Simulation summary

At the DFT (LDA) level, PtCuSn2 [P-3m1] (+1.6% biaxial strain in the (0001) plane) shows a mean density of states in a window of roughly ±0.2 eV centred on E_F of 0.409 states/eV per atom and a mean magnitude of the group velocity on the Fermi surface of 8.489 10⁵ m/s.

At the rev-vdW-DF2 level, Ga2SeTe2 [R-3m, rhombohedral] shows a mean density of states in a window of roughly ±0.2 eV centred on E_F of 0.418 states/eV per atom, a G_H of 11.98 GPa, a polycrystalline Young's modulus (Hill) of 32.72 GPa, an elastic stiffness constant C11 of 72.21 GPa, an elastic stiffness constant C12 of 40.98 GPa and an elastic stiffness constant C13 of 27.94 GPa.

At the DFT (PBE) level, Cu5Ir [C2/m, monoclinic] (with the lattice vectors of NiCu5) shows a mean density of states in a window of roughly ±0.2 eV centred on E_F of 0.530 states/eV per atom.

At the DFT (PBE) level, VWO4 [Cmmm, orthorhombic] (under uniaxial strain of +2.4% in the [100] direction, other dimensions fixed) shows a mean density of states in a window of roughly ±0.2 eV centred on E_F of 0.430 states/eV per atom, a spin polarization ratio near the Fermi energy of 59.87 %, a highest spin moment of any atom of 1.700 Bohr magnetons, a strain energy of 10.24 meV atom⁻¹ and a tension-positive uniaxial stress of 12.81 GPa.

At the DFT (PBE) level, Pt3Fe [Pm-3m] (on the lattice of Ni3Fe) shows a mean density of states in a window of roughly ±0.2 eV centred on E_F of 1.084 states/eV per atom, a G_H of 269.4 GPa, a polycrystalline Young's modulus (Hill) of 727.1 GPa, an elastic stiffness constant C11 of 1026 GPa, an elastic stiffness constant C12 of 696.3 GPa and an elastic stiffness constant C44 of 374.5 GPa.

According to DFT (PBE), Ni5Pd3 [I4/mmm] has a mean density of states in a window of roughly ±0.2 eV centred on E_F of 1.656 states/eV per atom, a spin polarization ratio near the Fermi energy of -80.57 % and a highest spin moment of any atom of 0.855 Bohr magnetons.

At the DFT (r2SCAN) level, T′-CuLa2O4 [I4/mmm, tetragonal] (external pressure of 2 GPa) (remark: doubtful) shows a mean density of states in a window of roughly ±0.2 eV centred on E_F of 0.107 states/eV per atom.

At the DFT (PBEsol) level, TiTe [Fm-3m] (remark: not the ground state) shows a mean density of states in a window of roughly ±0.2 eV centred on E_F of 1.547 states/eV per atom, a spin polarization ratio near the Fermi energy of 26.66 % and a highest spin moment of any atom of 0.469 Bohr magnetons.